Calculated properties

According to GGA-PBEsol, MoSi4Zr (No. 3) ((010) plane strained biaxially by +0.8%) has a V/N of 14.9 Å³ per atom.
According to MACE-MPA-0 (machine-learned potential), GeNbO4 (No. 166) has a formation enthalpy of -1.90 eV atom⁻¹.
Measurements on ZnO (zincite, P63mc) find a Poisson's ratio of 0.357, a longitudinal speed of sound of 6.4 km/s and a transverse speed of sound of 2.95 km/s. According to GGA-PBE, zinc monoxide (No. 186) has an elastic stiffness coefficient c13 of 87.76 GPa, an elastic stiffness coefficient c33 of 211.2 GPa, an elastic stiffness coefficient c44 of 35.83 GPa, a Hill-averaged Poisson ratio of 0.355, a longitudinal sound speed in the polycrystalline material of 5.793 km s⁻¹ and a transverse acoustic velocity v_T in polycrystalline form of 2.743 km s⁻¹.
According to GGA-PBE, Cd6SeTe5 (No. 156) has an effective mass of electrons of 0.06 m0.
At the GGA-PBEsol level, GaInS3 (No. 12) shows a V/N of 21.6 Å³ per atom.
Experiment gives Al (fcc, Fm-3m) a density of 2.7 g/cm³. According to LDA, dhcp aluminium (P63/mmc symmetry prior to optimization) has a cell parameter a of 2.816 angstrom, a lattice parameter c of 9.259 angstrom, a crystallographic density D_x of 2.818 g/cm³, a ⟨d_NN⟩ of 2.816 angstrom and a minimum Al–neighbor distance d_min of 2.816 angstrom.
At the GGA-PBEsol level, AgBa3N (No. 194) shows a formation enthalpy of -0.38 eV atom⁻¹.
At the vdW-DF-cx level, Co3CuNi3Pt (No. 115) shows a formation enthalpy of 0.02 eV atom⁻¹.